crystal & symmetry & system & functional & remark & result \\
\hline
polar orthorhombic (Pca21) Hf0.5Zr0.5O2 with Gd on 6.25% of the cation sites, Ti on 3.12% of the cation sites and compensating vacancies on 1.56% of the O sites & - & stress-free, one quasi-random Zr15Hf14Gd2TiO63 cell & r2SCAN+rVV10 & - & mean Born effective charge of Gd 4.07 e; mean Born effective charge of Hf 5.23 e; mean Born effective charge of Zr 5.33 e; mean Born effective charge of Ti 4.90 e; mean Born effective charge of O -2.64 e \\
amorphous HfSiO4 & - & reaction Hf-O + H2S → Hf-SH + H-O of one molecule with one Hf-O bond, at one 2.06 Å bond picked as typical, with the attacked Hf bonded to 6 O, and the leaving O to 3 Hf at angles of 111° and 115° to the bond & r2SCAN+rVV10 & a learned potential made the glass & calculated gap of the cell at Γ (before the molecule comes) 4.76 eV; calculated gap of the cell at Γ (with the molecule beside it, before it reacts) 4.19 eV \\
CH2CH2OH/Ru(0001) precovered with p-cymene at a density of 0.6 nm⁻² & - & 1.59 nm² cell, cymene: p-cymene & RPBE//rev-vdW-DF2 & the same calculation in rev-vdW-DF2 missed its lab check on clean surfaces; the clean surface's cell may differ in width & change in adsorption energy from the clean surface (positive if weaker) 0.13 eV \\
MoCl4 on Si-terminated Mo3Si(110) with 5.9 I atoms per nm² preadsorbed & - & periodic surface cell of 1.35 square nanometres & rev-vdW-DF2 & - & longest Mo-Cl bond length within the adsorbate 2.27 Å \\
single Zr adatom supported on a MoTe2 monolayer sheet & - & - & transition-state theory on rev-vdW-DF2 with r2SCAN+rVV10's prefactor & the same calculation in r2SCAN+rVV10 missed its lab check on barriers; a closer site of lower spin may have been missed & rate per path of hopping in the easiest direction (25 °C) 72000 s⁻¹; rate per path of hopping in the easiest direction (100 °C) 2.8e+06 s⁻¹; rate per path of hopping in the easiest direction (250 °C) 1.8e+08 s⁻¹; rate per path of hopping in the easiest direction (400 °C) 1.9e+09 s⁻¹ \\
Zn2SnO4 (P4122) with Mo on 6.25% of the Sn sites (7.7×10²⁰ cm⁻³) & - & periodic array of neutral dopants, at the undoped r2SCAN lattice, no spin-orbit coupling & TASK on r2SCAN geometries & not checked against measurements & magnetic moment per dopant 2 μB; magnetic moment on Mo 1.80 μB; magnetic moment on Mo's neighbors -0.04 μB \\
shorted capacitor of tetragonal (P4mm) PbZr0.5Ti0.5O3 (001) between Ru(0001) electrodes & - & 11 cation planes thick, ending in PbO, ordered alloy, hcp Ru strained to fit the film, single domain & RPBE on r2SCAN+rVV10 geometries & the same calculation in HSE06 missed its lab check; an interface reacted & electron barrier (interface that the polarization points away from) 0.67 eV; electron barrier (interface that the polarization points toward) 1.25 eV; hole barrier (interface that the polarization points away from) 1.81 eV; hole barrier (interface that the polarization points toward) 1.23 eV \\
aluminum nitride & - & Ca–Si defect pair (Ca_Al–Si_Al), charge +1, spin 1/2, about C1 symmetry, nucleus: N with 4 Al at 1.86 to 1.90 Å, 2.79 Å from the atom with the most spin & DFT-HSE06 & - & net p spin on the atom (in its PAW sphere) 0.041 electrons \\
amorphous In-Ga-Zn oxide (In:Ga:Zn = 3:1:1) & - & H atom (neighbours Ga at 1.63 Å (which has 3 O), In at 1.94 Å (3 O); nearest O at 2.64 and 2.77 Å) at an O vacancy holding two H (charge 0; as two H on metals; the missing O was bonded to 2 In and 1 Ga; nearest metals In at 1.8 Å, Ga at 2.0 Å, In at 2.9 Å, Zn at 3.1 Å and In at 3.3 Å) & HSE06 on r2SCAN geometries & such values missed their lab check, which had only other elements; a learned potential made the glass; includes a lasting rearrangement of the glass & quadrupole coupling C_Q of ²H 0.079 MHz; field-gradient asymmetry η 0.20 \\
SiO2-covered Si(001) & - & added In atom (bonded to 1 H at 1.98 Å and 3 Si at 2.50 to 2.53 Å; 3.9 Å into the Si from the interface) at In on Si's site with added H (charge 0; 3.2 Å into the Si from the interface) in a stack & DFT-HSE06 & one small model of the interface & intrinsic-atomic-orbital (IAO) charge of In (ground state) 0.12 e \\
Si2N2O & Cmc21 & Co on Si's site, charge +1, spin 3, about C1 symmetry, nucleus: Si with 1 O at 1.61 Å and 3 N at 1.71 to 1.75 Å, 3.09 Å from the atom with the most spin & PBEsol on HSE06 geometries & not a gapped ground state in this method & net spin on the atom (in its Voronoi cell) 0.017 electrons \\
indium gallium oxide (amorphous, 1 In per 5 Ga) & - & metal with a share of the trapped electrons at an O vacancy (charge 0) & LAK on r2SCAN geometries & such values missed their lab check, which had only other elements; a learned potential made the glass; some sites include a lasting rearrangement of the glass & size of the quadrupole coupling C_Q of ¹¹⁵In (mean over 11 sites where that is In) 300 MHz; size of the quadrupole coupling C_Q of ¹¹⁵In (lowest of 11 sites where that is In) 199 MHz; size of the quadrupole coupling C_Q of ¹¹⁵In (highest of 11 sites where that is In) 404 MHz; scatter (1σ) of the size of the quadrupole coupling C_Q of ¹¹⁵In (over 11 sites where that is In) 66 MHz; size of the quadrupole coupling C_Q of ¹¹⁵In (mean over the 7 sites where it's bonded to 4 O) 300 MHz; size of the quadrupole coupling C_Q of ¹¹⁵In (mean over the 3 sites where it's bonded to 5 O) 296 MHz \\
P vacancy near the interface between HfO2 and In-terminated InP(001) & - & 2.0 Å into the InP from interface 2, the lower cation-terminated (001) face of InP against HfO2, at a site bonded to 4 In & DFT-r2SCAN & one site in one model; the defect moves or rebonds away from this site; includes a wider rearrangement of the stack; not converged with the cell's size; the same calculation in HSE06 missed its lab check & effective correlation energy U (charge -2) -0.09 eV; effective correlation energy U (charge -3) 0.57 eV \\
3C-silicon carbide & F-43m & C–vacancy defect pair (C_Si–Vac_Si), 3C polytype, charge -1, Cs symmetry, local vibrational mode: the 3rd highest of 3, mostly of atoms other than the defect's C, in a phonon gap & DFT-r2SCAN & its lab check passed, but had no case like this & isotope shift of the harmonic wavenumber (¹³C in place of ¹²C at the defect's C) -1.7 cm-1 \\
Re at the Mo(110)/N-terminated wurtzite AlN(000-1) coincidence interface & - & one impurity atom per 0.84 nm², near-coincidence match of 6:5 surface cells, in-plane rotation 19.5°, misfit accommodated by straining AlN 1.4% and -0.6% & DFT-r2SCAN & this method missed its lab check; an idealized interface, with no sites tried inside the AlN; includes a transfer of charge that parted faces wouldn't have & Rice-Wang change in the work of separation per solute atom (negative if embrittling) (solute on the AlN fracture surface) 0.03 eV; change in the work of separation per area (solute on the AlN fracture surface) 0.01 J/m² \\
α-cristobalite SiO2(101) with 4.9 single silanols per nm² & - & reaction O-SiH3* + H2O2 → O-SiH2(OH)* + H2O (oxidant's insertion; following O-H* + SiH3(NiPr2) → O-SiH3* + HNiPr2; the grafted Si is bonded to one O of the surface), 1.63 nm² cell & ωB97M-V//r2SCAN+rVV10 & not checked against measurements & activation barrier (from the adsorbed state) 1.45 eV \\
O substituting for C close to the interface between SiO2 and 4H-SiC(11-20) & - & interface 1, depth 2.5 Å on the 4H-SiC side & HISS & one site in one model; shallow levels aren't counted & stable charge with the Fermi level at the VBM of 4H-SiC 2 e; stable charge with the Fermi level at the CBM of 4H-SiC 0.00 e \\
amorphous In-Ga oxide (In:Ga = 3:1) & - & hydroxyl's O at interstitial H (charge -1; with two electrons trapped on metals) & HSE06 ΔSCF on r2SCAN geometries & a learned potential made the glass; without the cell's charged background, about 0.2 eV higher per unit of positive charge; most sites may ionize in a larger cell; some sites aren't minima in HSE06; some sites include a lasting rearrangement of the glass; most sites are probably less stable than at charge +1 & core-level O 1s binding-energy shift (relative to its element's mean in the defect-free film, mean over 32 sites) 0.97 eV; core-level O 1s binding-energy shift (relative to its element's mean in the defect-free film, lowest of 32 sites) 0.27 eV; core-level O 1s binding-energy shift (relative to its element's mean in the defect-free film, highest of 32 sites) 1.98 eV; core-level O 1s binding-energy shift (relative to its element's mean in the defect-free film, mean over the 13 sites where it's bonded to 2 In) 0.88 eV; core-level O 1s binding-energy shift (relative to its element's mean in the defect-free film, mean over the 5 sites where it's bonded to 2 In and 1 Ga) 1.25 eV; core-level O 1s binding-energy shift (relative to its element's mean in the defect-free film, mean over the 9 sites where it's bonded to 3 In) 0.96 eV \\
polar orthorhombic (Pca21) HfO2 with Y on 6.25% of the cation sites and compensating vacancies on 1.56% of the O sites, with the dopants filling adjacent cation planes in turn, normal to the polar phase's c axis & - & stress-free, Hf30Y2O63 cell, uniform polarization reversal with the polar and spacer layers swapping roles & DFT-r2SCAN & not checked against measurements; another path to the same state is lower & switching barrier 67.2 meV per formula unit \\
monoclinic gallium oxide & - & Re substitutional on Ga, at the Ga site with 4 O neighbors (average distance 1.84 Å), spin moment 0 μB in the +4 charge state and 1 μB in the +3 charge state, with the +3 charge state in a metastable structure & HISS & - & mass-weighted displacement ΔQ between the charge states (+4/+3) 9.70 amu^½ Å; largest displacement of an atom between the charge states (+4/+3) 0.65 Å \\
single He atom inserted into amorphous Ti35Al15N50 & - & averaged over structural models & DFT-r2SCAN & not checked against measurements; the glass itself settled at a site, which makes this unsure; leaves out a cell with no converged saddle; a learned potential made the glass & zero-point correction to the activation energy of diffusion 0.02 eV \\
Si–N bond cleavage by F⁻ in the silicon nitride cluster model Si(NH2)2(OH)-NHSiH3 in aqueous solution & - & 4 extra explicit H2O, [etchant] = 1 M, associative alternative to the lowest pathway found & PBE0-D3(BJ)/SMD//B3LYP-D4 & this method missed its lab check; ωB97M-V's Si-N barriers are far below those from measured etch rates & Gibbs energy barrier at 25 °C (largest rise from the reactants or any minimum reached first) 77.9 kJ/mol \\
hydroxylated α-Al2O3(0001) termination with 15.3 μ-OH/nm² & - & O atom (in a molecule with no bond to the surface; bonded to C; accepting 2 H bonds from O) of intact adsorbed butanal, adsorbed at a surface density of 0.73 × 10¹⁴ per cm² & r2SCAN ΔSCF on r2SCAN+rVV10 geometries & less sure, as electrons probably drifted into a level that the hole pulls down & core-level O 1s binding energy (from the vacuum level of the adsorbate-free surface, calibrated to one measured line) 536.69 eV; core-level O 1s binding-energy shift (relative to the substrate's own line) 2.45 eV; final-state (screening) part of the O 1s shift (relative to the substrate's own line) 0.29 eV \\
SiH3Cl* → SiH3* + Cl* on the Si-terminated CoSi2(111) surface with 0.7 iPr-DAD/nm² preadsorbed & - & 1.49 nm² cell, iPr-dad: 1,4-diisopropyl-1,4-diazabutadiene & RPBE//rev-vdW-DF2 & - & reverse activation barrier from the separately adsorbed products 1.69 eV; energy of the transition state relative to the gas-phase reactant 1.21 eV \\